First-principles data

compound & symmetry & functional & remark & result \\
\hline
Mn1 Ni2 & Cmmm & r2SCAN & - & volume 12 Å³ per atom \\
Fm-3m Cu(110) on Cmcm Sr2Ta2O7(010) & - & r²SCAN+rVV10 & - & shortest distance across 2.08 Å; interface dipole 1.27 eV \\
Pd₂Si deposited on In₂AsP (001) & - & r²SCAN with HSE06 band edges & this method failed a lab check: a barrier's change between two contacts on one III–V crystal; this method failed a lab check: a barrier's change between two nitrides or other such compounds on Si or Ge & electron barrier -0.0318 eV; hole barrier 0.783 eV \\
Zn0.1875Cd0.8125Se/Zn0.375Cd0.25Mg0.375Se0.875Te0.125 on InP(001) & - & HSE06 + spin-orbit coupling & - & electron barrier from the first layer into the second 0.626 eV; hole barrier from the first layer into the second -0.0114 eV; calculated first layer's gap 1.46 eV; calculated second layer's gap 2.07 eV \\
KCl (100) (Fm3̄m)/CuInTe₂ (001) (I4̄2d) junction & - & r²SCAN+rVV10 with HSE06 band edges & - & valence offset (film less substrate) -1.96 eV; conduction offset (film less substrate) 3.81 eV \\
Si₂C₂H₃Cl₅ & P1̄ & r2SCAN & - & formation energy -0.8 eV per atom \\
vertical LaOCl/MoO₃ heterostructure of monolayers & - & r²SCAN+rVV10 with HSE06 band edges & this method failed a lab check: barrier for holes & hole barrier from the lower sheet into the upper -1.55 eV \\
Y₂MoO₆ (100) (C2/c)/HgF₂ (100) (Fm3̄m) junction & - & r²SCAN+rVV10 with HSE06 band edges & - & valence offset (film less substrate) 1.30 eV; conduction offset (film less substrate) 2.14 eV \\
β-Al₀.₂₅In₀.₂₅Ga₁.₅O₃/β-Ga₂O₃ heterojunction on a (010) β-In₀.₂₅Ga₁.₇₅O₃ substrate & - & a dielectric-dependent hybrid + spin-orbit coupling & this method failed a lab check: barrier for holes & hole barrier from the first layer into the second -0.0134 eV \\
Y₂MoO₆ (100) (C2/c)/ZrSe₃ (001) (P2₁/m) junction & - & r²SCAN+rVV10 with HSE06 band edges & - & valence offset (film less substrate) -1.09 eV; conduction offset (film less substrate) 1.29 eV \\
NbN (100) (Fm3̄m) on Cs₂ZrCl₆ (100) (Fm3̄m) & - & r²SCAN+rVV10 & - & shortest distance across 2.71 Å; interface dipole 0.656 eV \\
HfSe3 on HfNCl & - & r²SCAN+rVV10 with HSE06 band edges & - & electron barrier from the lower sheet into the upper -0.524 eV \\
Ag (111) (Fm3̄m) on Ca (111) (Fm3̄m) & - & r²SCAN+rVV10 & - & work of separation 1.85 J/m²; shortest distance across 2.83 Å; contact potential 1.37 eV \\
Al0.1875Ga0.8125As/GaAs on GaAs(110) & - & HSE06 + spin-orbit coupling & - & electron barrier from the first layer into the second -0.125 eV; hole barrier from the first layer into the second -0.105 eV; calculated first layer's gap 1.53 eV; calculated second layer's gap 1.30 eV \\
GeTe (100) (Fm3̄m) on BiS₂ (101̄) (C2/m) & - & r²SCAN+rVV10 & - & shortest distance across 2.25 Å \\
ZrSe2 on PtSeS & - & r²SCAN+rVV10 & - & binding energy 14.5 meV/Å²; spacing 3.34 Å; interface dipole -0.0210 eV \\
RbO (011) (Immm)/BaTe₃ (101) (P4̄2₁m) junction & - & r²SCAN+rVV10 with HSE06 band edges & - & valence offset (film less substrate) 0.326 eV; conduction offset (film less substrate) 2.44 eV \\
Nd₂O₂S (0001) (P3̄m1) on Al₂O₃ (0001) (R3̄c) & - & r²SCAN+rVV10 & - & work of separation 1.85 J/m²; shortest distance across 1.78 Å; interface dipole -0.599 eV \\
TiSi₂ (010) (Cmcm)/BaSe₃ (001) (P4̄2₁m), coincidence cell 2 & - & r²SCAN+rVV10 with HSE06 band edges & this method failed a lab check: a barrier's change between two metals on one substrate & electron barrier 0.351 eV; hole barrier 1.51 eV \\
amorphous HfO₂/Re₃Zr interface & - & r²SCAN with HSE06 band edges & a learned potential made the glass; doubtful & hole barrier 4.15 eV \\
Cr₂AlC (0001) (P6₃/mmc) on Ag (111) (Fm3̄m) & - & r²SCAN+rVV10 & - & work of separation 3.43 J/m²; shortest distance across 2.82 Å; contact potential 0.184 eV \\
Pd₄S (100) (P4̄2₁c) on GaN (110) (F4̄3m) & - & r²SCAN+rVV10 & this method failed a lab check: work of separation & work of separation 2.24 J/m² \\
GaN (101̄0) (P6₃mc)/AlInN₂ (010) (Pmc2₁) [wurtzite (10-10)] junction & - & r²SCAN+rVV10 with HSE06 band edges & - & valence offset (film less substrate) 0.0444 eV; conduction offset (film less substrate) 0.729 eV \\
AlAs₁₋ₓPₓ (x = 0.1875)/InₓAl₁₋ₓAs (x = 0.25) heterojunction on a (001) AlAs₀.₈₁₂₅P₀.₁₈₇₅ substrate & - & HSE06 + spin-orbit coupling & - & electron barrier from the first layer into the second 0.117 eV; hole barrier from the first layer into the second -0.355 eV; calculated first layer's gap 1.99 eV; calculated second layer's gap 1.75 eV \\